Compound	Symmetry	System	Theory	Remark	Result
titanium nitride	Fm-3m	in biaxial tension in (110), equal strains in the plane, free along its normal	DFT-r2SCAN	run without spin, though a magnetic state lies lower at the highest stress; past the first instability in r2SCAN	strain energy Es at biaxial strain ε = 10% 300.9 meV atom⁻¹; strain energy Es at biaxial strain ε = 12% 416.9 meV atom⁻¹; strain energy Es at biaxial strain ε = 14% 546.0 meV atom⁻¹; strain energy Es at biaxial strain ε = 16% 686.2 meV atom⁻¹; strain energy Es at biaxial strain ε = 18% 835.1 meV atom⁻¹; strain energy Es at biaxial strain ε = 20% 990.7 meV atom⁻¹
silica	P3121	α-quartz structure, in tension along [0001], other stresses relaxed	DFT-r2SCAN	past the first instability in r2SCAN	strain energy at 47.5% tensile strain 1146.6 meV atom⁻¹